Within PBE0, the Sc–Ca complex (ScHf–CaHf) in monoclinic hafnium oxide (remark: the host may rearrange around Ca_Hf–Sc_Hf(0); the host may rearrange around Ca_Hf(0)) is found to have a pairing energy for Ca$_{\mathrm{Hf}}^{0}$ + Sc$_{\mathrm{Hf}}^{0}$ → (Ca$_{\mathrm{Hf}}$–Sc$_{\mathrm{Hf}}$)$^{0}$ (isolated defects minus complex) of 0.83 eV.